An O atom (bonded to 1 In and 2 Ga; to 2 In and 2 Ga without the defect; 3.62 Å from the defect) at interstitial H (charge +1; as a hydroxyl; nearest metals Zn at 2.2 Å, Zn at 2.4 Å, Zn at 2.7 Å, In at 2.7 Å and In at 2.9 Å) in a-InGaZnO4 was studied in DFT (r2SCAN) (remark: not checked against measurements; a learned potential made the glass; without the cell's charged background, about 0.2 eV higher per unit of positive charge; with the core hole its sign may differ), where its initial-state O 1s core-level shift (CLS) from the mean O binding energy in the defect-free film equals 0.06 eV and its initial-state contribution to the O 1s binding energy shift, referenced to the same atom with no defect present equals 0.16 eV.